Simulation summary

optB88-vdW//r2SCAN+rVV10 gives HfCl4 adsorbed on a full inhibitor layer of isopropanol (bound by iPrOH + OH* → C3H7O* + H2O; 5.0 per nm²) on a-HfO$_{2}$ (6.7 OH/nm²) (A = 1.19 nm² per cell) (remark: not checked against measurements; one patch of a glass that a learned potential made) a ΔE$_{ads}$ for the molecularly adsorbed state (negative = stable) of -0.61 eV.